First-principles data

SrCu3Si2 (space group C2/m), (100) surface by DFT (r2SCAN) => surface energy γ 1.15 J/m²
(21-31) O12 W1 Y6 surface (space group #148) by r2SCAN+rVV10 => surface energy γ 1.22 J/m²
(001) Ag1 Cu7 surface (space group #47) by DFT (r2SCAN) => surface energy γ 1.36 J/m²
CaMgS2 (space group P3m1), (10-11) surface by DFT (r2SCAN) (remark: may be polar) => surface energy γ 0.69 J/m²
(-111) La1 Ni4 O12 Sb3 surface (space group #1) by r2SCAN+U+rVV10 => surface energy γ 1.24 J/m²
DyPtAs (space group P63/mmc), (10-14) surface by DFT (r2SCAN) => surface energy γ 1.12 J/m²
(111) Os1 Ru1 Zr2 surface (space group #225) by DFT (r2SCAN) => surface energy γ 2.58 J/m²
(331) lutetium dodecaboride surface (space group #225) by DFT (r2SCAN) => surface energy γ 2.85 J/m²